| Crystal | Symmetry | Functional | Computed band-gap energy [eV] | observed |
|---|---|---|---|---|
| V2Te3 | P-1, triclinic | DFT-HSE06 | 0.00 | - |
| Ag2MnI4 | P-42m, tetragonal | r2SCAN+U+rVV10 | 2.70 | - |
| Au2CuIn | I-4m2, tetragonal | DFT-HSE06 | 0.00 | - |
| Cs4Rb3KBr8 | R-3m, rhombohedral | DFT-HSE06 | 5.53 | - |
| CePt2Si2 | P4/nmm, tetragonal | DFT-HSE06 | 0.00 | band gap 0 eV (CaBe2Ge2 type, a metal, no gap) |
| Cs3TlMn2Cl8 | P-3m1, trigonal | r2SCAN+U+rVV10 | 4.26 | - |
| TlSbB2O6 | Cc, monoclinic | DFT-HSE06 | 4.56 | - |
| Cs5RuO4F2 | Amm2, orthorhombic | DFT-HSE06 | 1.77 | - |
| RhF5 | C2/c | DFT-HSE06 | 1.74 | - |
| CaMnO(BO3) | Pnma, orthorhombic | DFT-HSE06 | 3.46 | - |
| C11H15BO3 | P-1, triclinic | DFT-HSE06 | 4.41 | - |
| Eu2SAt2 | R-3m | DFT-HSE06 | 1.50 | - |
| Ag3Bi7S12 | C2/m, monoclinic | DFT-HSE06 | 1.18 | - |
| AmClF2 | Cmcm, orthorhombic | DFT-HSE06 | 3.17 | - |
| Ba2ThMoO6 | I4/m, tetragonal | DFT-HSE06 | 1.43 | - |
| BaBi2US6 | R-3 | r2SCAN+rVV10 | 0.76 | - |
| Y3Ir2AuZn3 | P-62m, hexagonal | DFT-r2SCAN | 0.00 | - |
| K2Ge4O7 | P-3m1, trigonal | DFT-r2SCAN | 3.69 | - |
| La9InGe3S21 | R3, rhombohedral | DFT-HSE06 | 2.87 | - |
| Na5LiO2Se | P4/mmm, tetragonal | DFT-HSE06 | 2.31 | - |
| NaCuMnSe2 | P3m1, trigonal | DFT-HSE06 | 1.77 | - |
| MnB2S4O16 | P21/c, monoclinic | DFT-HSE06 | 6.81 | - |
| WMo3Te2Se6 | P3m1 | DFT-HSE06 | 0.89 | - |
| SrCuAs | P-6m2, hexagonal | DFT-HSE06 | 0.00 | - |